When CdCu$_2$GeTeSe$_3$ (Cm) is calculated with B3LYP, the ΔH$_f$ is -0.43 eV atom⁻¹. We ran r2SCAN+U on MoCu$_2$O$_5$ (C2/m) and found that its ΔH$_f$ is -1.34 eV atom⁻¹.